First-principles data

We ran r2SCAN+rVV10 on PCl3 on clean monoclinic HfO2(-111) (molecular adsorption, coverage 0.76 nm⁻²) (remark: at best metastable, as a reacted form is lower in r2SCAN+rVV10) and found that its shortest Cl-Hf bond length between adsorbate and surface is 2.65 angstrom, its shortest P-O bond length between adsorbate and surface is 1.70 angstrom and its largest change in phosphorus-chlorine bond length on adsorption is 0.242 angstrom.